With DFT (r2SCAN), we obtain for CuDy3SiS7 (P63) an electron effective mass in the ab plane of 0.88 m_e and an electron m* (∥ c) of 0.70 m_e.

With r2SCAN+U, we obtain for BaV10O17 (C2/c) a me* at 9° from a of 6.6 m_e, an electron m* (∥ b) of 13 m_e and an electron effective mass at 9° from the normal to the ab plane of 14 m_e.

With DFT (r2SCAN), we obtain for CsVO5Se (P21) an effective mass of electrons at an angle of 19° to the normal of the (100) plane of 15 m_e, an electron m* (∥ b) of 22 m_e and an effective electron mass at 19° to the c direction of 32 m_e.

Calculations on KP4N7 (Pmn21) with DFT (r2SCAN) yield an electron m* (∥ c) of 0.44 m_e, an effective electron mass in the a direction of 3.8 m_e and an electron m* (∥ b) of 4.0 m_e.

With DFT (r2SCAN), we obtain for Bi2Ba3F12 (P1) a me* at 2° from a of 0.99 m_e and a me* at 5° from the (010) plane normal of 2.4 m_e.

With r2SCAN+rVV10, we obtain for Tm2SmK3S6 (C2/m) an electron m* (∥ b) of 0.49 m_e, an effective electron mass in the a direction of 0.49 m_e and an out-of-plane (⊥ ab) electron effective mass m* of 0.71 m_e.

With r2SCAN+rVV10, we obtain for ordered RbEuSb0.5As0.5 (P4mm) an electron effective mass in the ab plane of 1.3 m_e and an electron m* (∥ c) of 1.0 m_e.

Calculations on beta-FePO4 with r2SCAN+U yield an electron effective mass in the ab plane of 12 m_e.

Calculations on C10H18O4 (P-1) with r2SCAN+rVV10 yield a me* at 22° from a of 1.4 m_e and a me* along [110] of 1.9 m_e.

With r2SCAN+U, we obtain for CoRb2F5 (Pmmm) an effective electron mass in the a direction of 29 m_e.

Calculations on LaPS4 (P21/m) with r2SCAN+rVV10 yield an effective mass of electrons at an angle of 20° to the normal of the (100) plane of 0.49 m_e, an electron m* (∥ b) of 0.83 m_e and an electron effective mass at 19° from [10−1] of 0.93 m_e.

With r2SCAN+rVV10, we obtain for C28H16Br4N4 (P-1) an electron effective mass at 28° from [10−1] of 2.0 m_e, an electron effective mass at 7° from [101] of 2.9 m_e and a me* at 9° from the (010) plane normal of 11 m_e.

With r2SCAN+rVV10, we obtain for Sn2InBr5 (I4/mcm) an electron effective mass in the ab plane of 0.31 m_e.

With r2SCAN+rVV10, we obtain for PdCs2Cl4 (P4/mmm) an electron effective mass in the ab plane of 1.1 m_e.

Calculations on Ag3InGa8Se14 (Cm) with r2SCAN+rVV10 yield an electron effective mass at 13° from the normal to the ab plane of 0.47 m_e, an electron m* (∥ b) of 0.56 m_e and a me* at 13° from a of 0.80 m_e.

Calculations on Rb6Si10O23 (Amm2) with DFT (r2SCAN) yield an electron m* (∥ c) of 0.47 m_e, an electron m* (∥ b) of 0.47 m_e and an effective electron mass in the a direction of 0.49 m_e.

Calculations on CsCr2ThO8 (P-1) with r2SCAN+U yield an effective electron mass in the a direction of 1.6 m_e, an effective electron mass at 19° to the c direction of 4.8 m_e and a me* at 9° from the (010) plane normal of 12 m_e.

Calculations on TaLiSiO5 (C2/c) with DFT (r2SCAN) yield an effective electron mass at 4° to the c direction of 0.63 m_e, an effective mass of electrons at an angle of 4° to the normal of the (100) plane of 1.6 m_e and an electron m* (∥ b) of 21 m_e.

Calculations on WZnMg2N4 (I-42m) with DFT (r2SCAN) yield an electron effective mass in the ab plane of 0.37 m_e and an electron m* (∥ c) of 3.8 m_e.

With r2SCAN+rVV10, we obtain for C5H5NIBr (P-1) an electron effective mass at 8° from [11−1] of 1.8 m_e, a me* at 9° from a of 3.0 m_e and an electron effective mass at 7° from [011] of 32 m_e.

Calculations on CaH2P2O7 (C2/c) with DFT (r2SCAN) yield a conduction-band effective mass along the bc-plane normal of 0.52 m_e, an electron m* (∥ b) of 0.54 m_e and an electron m* (∥ c) of 0.54 m_e.

With DFT (r2SCAN), we obtain for HoPr2K3O6 (C2/m) an electron effective mass at 5° from [101] of 0.68 m_e, an electron m* (∥ b) of 0.73 m_e and an electron effective mass at 8° from [10−1] of 0.79 m_e.

With DFT (r2SCAN), we obtain for CrInO4Cl (C2/m) an electron m* (∥ b) of 1.7 m_e, an effective electron mass at 3° to the c direction of 3.0 m_e and an effective mass of electrons at an angle of 3° to the normal of the (100) plane of 6.2 m_e.

With r2SCAN+U+rVV10, we obtain for Na2Mn2(C2O4)3·2H2O (P21/c) an electron m* (∥ b) of 22 m_e and an effective electron mass at 10° to the c direction of 41 m_e.

With r2SCAN+rVV10, we obtain for LuRbSiS4 (Pnma) an electron m* (∥ b) of 0.54 m_e and an electron m* (∥ c) of 0.79 m_e.

Calculations on HgGdRbS3 (Cmcm) with r2SCAN+rVV10 yield an electron m* (∥ c) of 0.31 m_e, an effective electron mass in the a direction of 0.32 m_e and an electron m* (∥ b) of 0.56 m_e.

Calculations on wolframite-type MoMgO4 (P2/c) with DFT (r2SCAN) yield an electron m* (∥ b) of 1.6 m_e, an electron m* (∥ c) of 1.9 m_e and an effective electron mass in the a direction of 4.5 m_e.

With r2SCAN+U+rVV10, we obtain for VSnBr4 (P2/m) an electron m* (∥ c) of 0.75 m_e, an electron m* (∥ b) of 0.75 m_e and a conduction-band effective mass along the bc-plane normal of 10 m_e.

With r2SCAN+U, we obtain for V3GaZn2O8 (R-3) an electron effective mass in the ab plane of 14 m_e.

With DFT (r2SCAN), we obtain for LiInSiF6 (P312) an electron effective mass in the ab plane of 0.70 m_e and an electron m* (∥ c) of 1.9 m_e.

With DFT (r2SCAN), we obtain for RbSi2BO6 (P212121) an effective electron mass in the a direction of 0.50 m_e, an electron m* (∥ b) of 0.52 m_e and an electron m* (∥ c) of 0.52 m_e.

With DFT (r2SCAN), we obtain for EuCa2SbO6 (Pc) an effective electron mass at 3° to the c direction of 29 m_e and an electron m* (∥ b) of 42 m_e.